{"compound": "gaseous OsCl⁻", "system": "quintet, anion of: osmium monochloride", "method": "ωB97X-D3(BJ)", "Os-Cl distance [Å]": 2.378}
{"compound": "gaseous OsCl4", "system": "name: osmium tetrachloride", "method": "ωB97X-D3(BJ)", "remark": "a ground state's spin is unsure", "Os-Cl distance (center to ligand) [Å]": 2.236, "smallest Cl-Os-Cl angle [degrees]": 95, "largest Cl-Os-Cl angle [degrees]": 146}